DFT results

diamond cubic Si (space group Fd-3m), vacancy of Si next to interstitial O, charge +1, spin 1/2, about C2v symmetry, nucleus: Si with 3 Si at 2.32 to 2.33 Å, with the most spin, mean of 2 alike / PBEsol on HSE06 geometries (remark: another electronic state than HSE06's; the isotropic part lacks core polarization) / isotropic hyperfine interaction with the ²⁹Si nucleus: -12.2 MHz / ²⁹Si anisotropic HFCC A_aniso (A∥ = A_iso + 2A_aniso): -8.09 MHz
β-Si3N4, P_Si-C_Si complex, charge 0, spin 1/2, about C1 symmetry, nucleus: Si with 4 N at 1.75 to 1.78 Å, 2.99 Å from the atom with the most spin / r2SCAN on HSE06 geometries (remark: the isotropic part lacks core polarization) / isotropic hyperfine interaction with the ²⁹Si nucleus: -70.3 MHz / ²⁹Si anisotropic HFCC A_aniso (A∥ = A_iso + 2A_aniso): -4.02 MHz
α-quartz SiO2 (space group P3221, #154), O_i-Ge_Si complex, charge +2, spin 1, about C1 symmetry, nucleus: Si with 4 O at 1.55 to 1.93 Å, 2.77 Å from the atom with the most spin / HSE06 (remark: the isotropic part lacks core polarization) / isotropic hyperfine interaction with the ²⁹Si nucleus: -8.16 MHz / ²⁹Si anisotropic HFCC A_aniso (A∥ = A_iso + 2A_aniso): -2.63 MHz
3C-SiC (space group F-43m, #216), V_C-V_C complex, 3C polytype, charge +1, spin 1/2, about Cs symmetry, nucleus: Si with 4 C at 1.88 to 1.89 Å, 3.05 Å from the atom with the most spin, mean of 2 alike / DD-PBE0 on HSE06 geometries (remark: the isotropic part lacks core polarization) / isotropic hyperfine interaction with the ²⁹Si nucleus: -16.7 MHz / ²⁹Si anisotropic HFCC A_aniso (A∥ = A_iso + 2A_aniso): -2.37 MHz